DFT results

Q: What does rev-vdW-DF2 give for Al(C2H5)Cl adsorbed on Al/Cu-terminated θ-CuAl2(101)?
A: The shortest Al-Cu distance (adsorbate Al, surface Cu) is 2.37 Å, the shortest bond from adsorbate Al to surface Al is 2.79 Å, the shortest Cl-Al distance (adsorbate Cl, surface Al) is 2.62 Å, the Al–C bond length in the adsorbate is 1.97 Å, the C–H bond length in the adsorbate is 1.10 Å and the d(C–C) in the adsorbate is 1.53 Å.